Q: What does r2SCAN with HSE06 band edges give for SiGe(001) contacted by Ti2Pd (remark: this method failed its lab check)?
A: The electron injection barrier is 0.49 eV and the hole injection barrier is 0.55 eV.

Q: What does r2SCAN with hybrid band edges give for amorphous Sc0.9Al0.1O1.5 on monolayer WSe2 (remark: a learned potential made the glass; this method failed its lab check)?
A: The conduction band offset (Sc0.9Al0.1O1.5 relative to WSe2) is 2.127 eV and the valence band offset (barrier for holes) is 2.07 eV.

Task: estimate the r2SCAN+rVV10 result for cubic C(100) on a hexagonal WC(10-10) substrate (remark: this method missed its lab check).
Answer: film's out-of-plane static permittivity 5.80

Q: What does HSE06 give for Se impurity on the Si site at the Al(001)/Si(001) interface (1.69×10¹⁴ cm⁻²) (remark: the contact is strongly strained; the reference site may not be converged; an idealized interface; the same calculation in r2SCAN failed its lab check)?
A: The E_seg (from bulk Si) is -2.60 eV.

Q: What does r2SCAN+rVV10 with HSE06 band edges give for P-4m2 Ga2AsP(100) [zincblende (110)] on F-43m BAs(110)?
A: The valence band step from BAs to Ga2AsP is -0.40 eV and the conduction band step from BAs to Ga2AsP is -0.40 eV.

Q: What does r2SCAN+rVV10 with HSE06 band edges give for a film of NiAl(110) on tetragonal zirconia-type HfO2(101)?
A: The electron injection barrier is 2.18 eV.

Q: What does r2SCAN+rVV10 give for face-centered cubic Au(100) on a GdFeO3-type SrRuO3(010) substrate?
A: The W_sep is 1.49 J/m², the minimum distance across the interface d_min is 2.28 Å and the contact potential difference (CPD) is 0.54 eV.

Q: What does r2SCAN+rVV10 with HSE06 band edges give for P63/mmc Ti(0001) on P-3m1 Pr2O3(0001) (remark: this method failed a lab check: a barrier's change between two metals on one substrate; 4f levels left out)?
A: The electron injection barrier is 0.73 eV and the hole injection barrier is 4.46 eV.

Task: estimate the r2SCAN+rVV10 with HSE06 band edges result for the orthorhombic PtGeSe(010)/monoclinic Ga2O3(100) heterojunction.
Answer: valence band step from Ga2O3 to PtGeSe 1.83 eV and conduction band step from Ga2O3 to PtGeSe -1.44 eV

Q: What does r2SCAN+rVV10 with HSE06 band edges give for HgI2/Sb2Te2Se bilayer (remark: this method failed a lab check: barrier for holes)?
A: The valence band step from HgI2 to Sb2Te2Se is 1.195 eV.

Task: estimate the r2SCAN+rVV10 with HSE06 band edges result for cubic Pd16S7(110) on top of tetragonal NiF2(100) (remark: this method failed a lab check: a barrier's change between two metals on one substrate).
Answer: electron injection barrier 3.24 eV and hole injection barrier 2.74 eV

Task: estimate the r2SCAN+rVV10 with HSE06 band edges result for Pm-3m ThTe(111) on C2/c SrAl4O7(100) (remark: this method failed a lab check: a barrier's change between two metals on one substrate).
Answer: electron injection barrier 0.79 eV and hole injection barrier 4.80 eV